ScMg2Rh (space group I4/mmm, no. 139) by r2SCAN meta-GGA => volume 19.3 Å³/atom